According to HSE, gallium occupying an arsenic lattice site near the interface of Al$_2$O$_3$ on As-terminated GaAs(001) (6.5 Å into the GaAs from interface 2, the lower As-terminated (001) face of GaAs against Al2O3, at a site bonded to 4 Ga) (remark: one site in one model; not converged with the cell's size; this method missed its lab check) has a thermodynamic charge transition level ε(0/-1) referenced to the GaAs valence band maximum of 0.46 eV, an E$_{CBM}$(GaAs) − ε(0/-1) of 0.79 eV, a thermodynamic transition level ε(0/-1) relative to the valence band maximum of amorphous Al$_2$O$_3$ of 4.15 eV and a separation between the amorphous Al$_2$O$_3$ conduction-band edge and the 0/-1 trap level, E$_C$ − E$_t$ of 1.29 eV.
According to RPBE//r2SCAN+rVV10, the reaction B2H6 → H* + B2H5* (dissociative adsorption) on bare Pt(111) facet (1.07 nm² cell) (remark: not checked against measurements; its electronic state is in doubt; other bonds change too) has an energy of the product relative to the separated reactants of -0.84 eV.
According to r²SCAN, the V_N–B complex in Nb$_4$N$_3$ in I4/mmm (the lowest of the inequivalent N sites, B next to 6 Nb) (remark: rough, from a coarse k-mesh) has a defect relaxation volume of 4.3 Å^3.
At the r2SCAN+rVV10 on r2SCAN geometries level, the recoil ejection of O from the surface of initially bare cubic TaN(100), then modified (added O: 7.8 per nm²) (kick along the outward normal to the O atom, which has 2 O-Ta bonds to the surface and is outermost, 0.77 nm² cell at 0 K) (remark: not checked against measurements; may be of another electronic state than r2SCAN's; r2SCAN probably overstates the slab's magnetism) shows an energy cost of removing a neutral oxygen atom with all atomic positions fixed of 9.59 eV.